Simulation summary

LaPdGa5 [P4/mmm] | HSE06 hybrid DFT | average DOS within approximately ±0.4 eV of the Fermi level 0.351 states/eV per atom
Y5InSe4 [I4/m], neutral Y vacancy (next to 1 In and 5 Se), 30-atom cell | HSE06 hybrid DFT | average DOS within approximately ±0.4 eV of the Fermi level 0.246 states/eV per atom
MoPt4 [I4/mmm], Ag substituting for Pt (next to 12 Pt), 12.5% Ag | optPBE-vdW | average DOS within approximately ±0.4 eV of the Fermi level 0.851 states/eV per atom
HfPt3S3Se5 [Cm], neutral vacant Pt site (Va(Pt)) (site 2 of 3), 24-site supercell | rVV10 (remark: doubtful: it relaxed to a cell whose proportions differ from the given one's by over 8%) | average DOS within approximately ±0.4 eV of the Fermi level 0.306 states/eV per atom
alpha-diniobium carbide [Pnma], Ta-for-Nb substitution (Ta(Nb)) (site 2 of 2), on 1 of 16 sublattice sites | DFT (PBEsol) | average DOS within approximately ±0.4 eV of the Fermi level 0.478 states/eV per atom
Zr5Co2Ga [I4/mcm], Cd substituting for Ga, 1 in 4 | HSE06 hybrid DFT | average DOS within approximately ±0.4 eV of the Fermi level 0.747 states/eV per atom
Ti4AuAsN2 [P-6m2], Ge-for-As substitution (Ge(As)), on 1 of 4 sublattice sites | optB86b-vdW | average DOS within approximately ±0.4 eV of the Fermi level 0.584 states/eV per atom
TaIrSi [Pnma], neutral Ir on the Si site (Ir(Si)), 24-site supercell | DFT (PBEsol) | average DOS within approximately ±0.4 eV of the Fermi level 0.398 states/eV per atom
MgPd3P [P-1] | r2SCAN+rVV10 | average DOS within approximately ±0.4 eV of the Fermi level 0.393 states/eV per atom
Hf2V3W4 [Immm] | DFT (PBEsol) | average DOS within approximately ±0.4 eV of the Fermi level 0.989 states/eV per atom | ΔH_mix relative to Hf5W4 (I4/mmm) and V5W4 (I4/mmm) 33.10 meV per atom
ScHfPd4Ga2 [P-6m2], neutral O interstitial, 32-atom cell | HSE06 hybrid DFT | average DOS within approximately ±0.4 eV of the Fermi level 0.408 states/eV per atom
Ag5Cu3 [P4/mmm] | SOGGA | average DOS within approximately ±0.4 eV of the Fermi level 0.296 states/eV per atom
Cu3AsS4 [P-43m], Mn-for-Cu substitution (Mn(Cu)), on 1 of 12 sublattice sites | DFT (PBEsol) | average DOS within approximately ±0.4 eV of the Fermi level 0.390 states/eV per atom | spin polarization near the Fermi level 15.85 % | total spin moment ms of the cell 2.416 μ_B | maximum local spin moment 2.358 μ_B
platinum digermanide (PtGe2) [P-1] | EV93 | average DOS within approximately ±0.4 eV of the Fermi level 0.409 states/eV per atom
AuPb3 [I-42m] | DFT-LDA | average DOS within approximately ±0.4 eV of the Fermi level 0.465 states/eV per atom
Ta3Mo [P4/nmm], neutral Ta vacancy (next to 4 Mo and 10 Ta), 32-atom cell | r2SCAN+SOC | average DOS within approximately ±0.4 eV of the Fermi level 1.079 states/eV per atom